cubic Sc2CrH6 (Fm-3m), (111) surface plane, 15.0 Å thick film by HSE06 hybrid DFT => calculated smallest direct gap 1.585 eV
HfPt4S2Se8 (Cm), sheet, 1 layer by rVV10 => calculated smallest direct gap 0.741 eV
Ca2MoO5 (C2), (100) surface, 12.9 Å film by HSEsol => calculated smallest direct gap 4.179 eV
cubic NaCaP (F-43m), (110) surface plane, 4.7 Å thick film by sX-LDA => calculated smallest direct gap 1.583 eV
CuSnSbSe3 (P21/m), (110) surface, 10.7 Å film by SCAN+rVV10 => calculated smallest direct gap 0.838 eV
TiGeO4 (C2/m), (110) surface, 7.0 Å film by PBEsol+U => calculated smallest direct gap 3.037 eV
LiCNS (Pnma), (010) surface, 3.6 Å film by N12-SX => calculated smallest direct gap 5.853 eV
orthorhombic Cd2OSe (Cmc21), (100) surface plane, 7.5 Å thick film by r2SCAN meta-GGA => calculated smallest direct gap 1.656 eV
hexagonal MgCN2 (magnesium cyanamide) (P63/mmc) by HSE06 hybrid DFT => calculated smallest direct gap 5.445 eV
monoclinic Rb2MgZn2Se4 (C2/m) by HISS => calculated smallest direct gap 3.355 eV
orthorhombic SnO (tin monoxide) (Pca21), atomically thin sheet, 1 monolayer by HSE06 hybrid DFT => calculated smallest direct gap 3.788 eV, hole mass (harmonic mean over directions) 0.912 m_e [experiment: bulk SnO (P4/nmm): smallest direct gap 2.27 eV]
hexagonal CsSnSb (P63mc), (11-20) surface plane, 6.7 Å thick film by r2SCAN meta-GGA => calculated smallest direct gap 0.874 eV
orthorhombic Pb2O3 (lead sesquioxide) (Pnma) by HSE06 hybrid DFT => calculated smallest direct gap 1.304 eV
monoclinic WSTe (Pm) by mTASK => calculated smallest direct gap 1.439 eV
monoclinic MgB2F8 (C2/m), atomically thin sheet, 2 ML by HSE06+D3 => calculated smallest direct gap 10.41 eV
tetragonal ordered ZnSe0.5Te0.5 (I-42d), (110) surface plane, 18.6 Å thick film by HSE06 hybrid DFT => calculated smallest direct gap 2.453 eV [experiment: bulk ZnSe0.5Te0.5 (alloy, F-43m): band gap 2.12 eV]
monoclinic TlNbOF4 (C2) by HISS => calculated smallest direct gap 5.808 eV
orthorhombic ordered Ge0.25Si0.75 (Pmmn) by r2SCAN meta-GGA => calculated smallest direct gap 0.884 eV
monoclinic ordered InAs0.2Sb0.8 (Cm), (010) surface plane, 9.1 Å thick film by DFT (PBEsol) => calculated smallest direct gap 0.812 eV
monoclinic WMoS3Se (C2/m) by HSEsol => calculated smallest direct gap 1.946 eV, hole mass (harmonic mean over directions) 0.719 m_e
hexagonal AgAuAl2O4 (P-6m2) by HSE12s => calculated smallest direct gap 2.921 eV
orthorhombic In4GaP4Sb (Imm2), (100) surface plane, 6.3 Å thick film by HSE06 hybrid DFT => calculated smallest direct gap 0.886 eV
rhombohedral KBS2 (potassium metathioborate) (R-3c) by HSE12s => calculated smallest direct gap 3.866 eV
monoclinic WMoS2Te2 (P2/m), atomically thin sheet, 3 ML by HSE06+D3 => calculated smallest direct gap 1.782 eV